DFT results

r2SCAN+rVV10 predicts that a top Al atom (originally bonded to 2 O and 2 F) carrying 1 I (the surface has 1 F fewer) on amorphous Al2O3 with 7.2 F per nm² (1.11 nm² cell) (remark: one patch of a glass that a learned potential made; the surface is metastable, as it has a lower form) has a Bader charge of the Al atom of 2.52 e, an outward displacement of the Al atom of 0.04 Å, a length of the Al atom's shortest bond to the surface of 1.75 Å and a number of the Al atom's remaining bonds to the surface of 3.